First-principles data

c-Si, B at a substitutional site neighboring C at an interstitial site (B_Si–C_i), charge 0, spin 1/2, about C2v symmetry, nucleus: Si with 4 Si at 2.34 to 2.36 Å, 4.55 Å from the atom with the most spin, mean of 4 alike by PBEsol on HSE06 geometries (remark: the isotropic part lacks core polarization) → A_iso(²⁹Si) -2.28 MHz, b(²⁹Si) (A∥ = a + 2b) -1.16 MHz